Simulation summary

[ωB97X-D3(BJ)] gaseous Hf(allyl)(NMe2)3, name: (allyl)tris(dimethylamido)hafnium: smallest N-Hf-allyl angle = 102 degrees, largest N-Hf-allyl angle = 130 degrees